BN (F-43m), C on B's site next to a vacancy of B, charge 0, spin 1, about Cs symmetry, nucleus: B with 4 N at 1.51 to 1.60 Å, 4.01 Å from the atom with the most spin, mean of 2 alike
functional: PBEsol on HSE06 geometries
isotropic component of the boron-11 hyperfine interaction: -5.66 MHz
A_dip(¹¹B) (A∥ = A_iso + 2A_dip): 1.30 MHz
boron-11 quadrupole coupling constant (QCC): -0.70 MHz
atomic spin population (Voronoi partitioning): 0.003 electrons